compound	space group	method	theoretical bandgap energy [eV]
ordered Ga0.25Al0.75As0.5P0.5	Pm, #6	HSE06@PBE	2.1